{"compound": "Na2PdClBr3", "space_group": "Amm2", "method": "DFT-PBEsol", "mean atomic volume [Å3/atom]": 27}
{"compound": "orthorhombic ZnIn2O4 (zinc indate)", "space_group": "Imma", "method": "DFT-r2SCAN", "mean atomic volume [Å3/atom]": 13}
{"compound": "Sc3SiO", "space_group": "Pm-3m", "method": "HSE12s", "mean atomic volume [Å3/atom]": 16}
{"compound": "orthorhombic Mg2Cd2STe3", "space_group": "Amm2", "method": "DFT-r2SCAN", "mean atomic volume [Å3/atom]": 32}